When Tl2NbIO6 [R3m, #160] is calculated with LDA (remark: doubtful: it includes the strain energy of another functional's geometry), the energy relative to the composition-weighted average of TlIO3 and TlNbO3 in their R3m forms is 68.32 meV/atom.